1. huanzalaite (MgWO4), substitutional carbon on the oxygen site (CO), 4g site at (0.28, 0.39, 0.06): r2SCAN with HSE06 band edges (remark: further charges may be stable) (-2/-1) defect level above the top of the valence band 3.42 eV, (-2/-1) defect level below the bottom of the conduction band 1.43 eV
2. β-Si3N4 (P6_3/m), substitutional hafnium on the silicon site complexed with a silicon vacancy (HfSi–VSi): PBE0 (remark: the host may rearrange around Hf_Si–v_Si(-1); the host may rearrange around Hf_Si–v_Si(-2); Hf_Si–v_Si can rearrange into a lower defect) (-2/-1) defect level above the top of the valence band 2.07 eV
3. orthorhombic perovskite SrZrO3 (Pnma), zirconium vacancy (VZr): HSE06 (+3/+4) defect level above the top of the valence band 1.17 eV, (+3/+4) defect level below the bottom of the conduction band 4.14 eV, (-4/0) defect level above the top of the valence band 1.72 eV, (-4/0) defect level below the bottom of the conduction band 3.59 eV
4. BaWO4-II, substitutional carbon on the oxygen site (CO), Wyckoff 4e, x = 0.22, y = 0.73, z = 0.55: HSE06 (remark: further charges may be stable) (+2/+4) defect level above the top of the valence band 2.69 eV, (+2/+4) defect level below the bottom of the conduction band 2.44 eV, (+1/+2) defect level above the top of the valence band 2.73 eV, (+1/+2) defect level below the bottom of the conduction band 2.40 eV, (0/+1) defect level above the top of the valence band 3.24 eV, (0/+1) defect level below the bottom of the conduction band 1.89 eV
5. KNaTe (Pnma), substitutional barium on the potassium site (BaK): DD-RSH-CAM (remark: further charges may be stable) (0/+1) defect level above the top of the valence band 3.74 eV, (0/+1) defect level below the bottom of the conduction band 0.06 eV
6. beta-Ga2O3 (C2/m), substitutional lithium on the gallium site complexed with substitutional lithium on the gallium site (LiGa–LiGa): HSE06 (remark: the host may rearrange around Li_Ga–Li_Ga(+1)) (0/+1) defect level above the top of the valence band 1.09 eV, (0/+1) defect level below the bottom of the conduction band 3.09 eV
7. CaGa2Se4 (Fddd), hydrogen interstitial (H_i): r2SCAN with HSE06 band edges (-1/+1) defect level above the top of the valence band 1.82 eV, (-1/+1) defect level below the bottom of the conduction band 1.21 eV
8. BiSnBS4 (P2_1), hydrogen interstitial (H_i): r2SCAN+rVV10 with HSE06 band edges (-1/+1) defect level above the top of the valence band 1.13 eV, (-1/+1) defect level below the bottom of the conduction band 0.92 eV
9. ordered Hf0.5Zr0.5O2 (Pc), substitutional tantalum on the hafnium site (TaHf), ordered alloy: HSE06 (0/+1) defect level above the top of the valence band 4.64 eV, (0/+1) defect level below the bottom of the conduction band 0.94 eV, (-1/0) defect level above the top of the valence band 5.07 eV, (-1/0) defect level below the bottom of the conduction band 0.51 eV
10. TlPt2Se3 (P-3m1), Br on Se's site: r2SCAN with HSE06 band edges (remark: further charges may be stable) (0/+1) defect level above the top of the valence band 0.59 eV, (0/+1) defect level below the bottom of the conduction band 0.40 eV
11. Rb2Se2 (P-62m), substitutional phosphorus on the selenium site (PSe), Wyckoff 2e, x = 0, y = 0, z = 0.3: HSE06 (0/+1) defect level above the top of the valence band 0.49 eV, (0/+1) defect level below the bottom of the conduction band 1.38 eV, (-1/0) defect level above the top of the valence band 1.63 eV, (-1/0) defect level below the bottom of the conduction band 0.24 eV
12. CuNb3O8 (P2_1/c), substitutional nitrogen on the oxygen site (NO), Wyckoff 4e, x = 0.35, y = 0.6, z = 0.54: r2SCAN with HSE06 band edges (-1/0) defect level above the top of the valence band 0.05 eV, (-1/0) defect level below the bottom of the conduction band 1.73 eV
13. Ca4SiN4 (P21/c), La on Ca's site, site 4e at 0.05 0.08 0.38: HSE06 (0/+1) defect level above the top of the valence band 2.43 eV, (0/+1) defect level below the bottom of the conduction band 0.03 eV
14. baddeleyite-type HfO2, substitutional nitrogen on the oxygen site complexed with substitutional tantalum on the hafnium site (NO–TaHf): r²SCAN (remark: the host may rearrange around N_O–Ta_Hf(+5)) (+3/+5) defect level above the top of the valence band 0.12 eV
15. Sr4Cu2O7 (P2_1/c), copper-on-strontium antisite (CuSr), Wyckoff 4e, x = 0.29, y = 0.22, z = 0.21: HSE06 (0/+1) defect level above the top of the valence band 0.31 eV, (0/+1) defect level below the bottom of the conduction band 1.86 eV
16. o'-P2O5 (Pnma), F on O's site, site 4c at 0.14 0.25 0.66: HSE06 (-1/+1) defect level above the top of the valence band 4.55 eV, (-1/+1) defect level below the bottom of the conduction band 2.88 eV
17. SrAgSF (P4/nmm), silver vacancy (VAg): HSE06 (remark: The perfect crystal gains by a distortion that a defect or a carrier set off in another calculation, so it is probably unstable at 0 K, and these numbers are for the undistorted form) (-1/0) defect level above the top of the valence band 0.05 eV, (-1/0) defect level below the bottom of the conduction band 2.27 eV
18. antiperovskite Ca3BiN, calcium vacancy (VCa): r2SCAN with HSE06 band edges (-1/0) defect level above the top of the valence band 0.01 eV, (-1/0) defect level below the bottom of the conduction band 1.04 eV, (-2/-1) defect level above the top of the valence band 0.03 eV, (-2/-1) defect level below the bottom of the conduction band 1.03 eV
19. Rb2CuTaSe4 (Fddd), copper vacancy (VCu): r2SCAN+rVV10 with HSE06 band edges (remark: further charges may be stable) (-1/0) defect level above the top of the valence band 0.65 eV, (-1/0) defect level below the bottom of the conduction band 2.26 eV
20. Na3AsS3 (P213), As on S's site: r2SCAN with HSE06 band edges (-1/0) defect level above the top of the valence band 1.59 eV, (-1/0) defect level below the bottom of the conduction band 1.84 eV
21. baddeleyite (ZrO2), substitutional fluorine on the oxygen site complexed with substitutional gallium on the zirconium site (FO–GaZr): PBE0 (0/+1) defect level above the top of the valence band 0.89 eV, (-2/0) defect level above the top of the valence band 5.33 eV
22. y-Y2Si2O7, substitutional chlorine on the oxygen site (ClO), Wyckoff position 4f (0.33, 0.08, 0.59): HSE06 (remark: further charges may be stable) (-1/+1) defect level above the top of the valence band 5.41 eV, (-1/+1) defect level below the bottom of the conduction band 1.66 eV
23. Ca4MgSi2N6 (Fddd), magnesium vacancy (VMg): HSE06 (remark: further charges may be stable) (+1/+2) defect level above the top of the valence band 0.19 eV, (+1/+2) defect level below the bottom of the conduction band 3.46 eV, (-1/+1) defect level above the top of the valence band 0.49 eV, (-1/+1) defect level below the bottom of the conduction band 3.16 eV, (-2/-1) defect level above the top of the valence band 0.79 eV, (-2/-1) defect level below the bottom of the conduction band 2.86 eV
24. Li7TaO6 (R3), interstitial Li: DD-RSH-CAM (remark: further charges may be stable) (0/+1) defect level above the top of the valence band 6.51 eV, (0/+1) defect level below the bottom of the conduction band 1.67 eV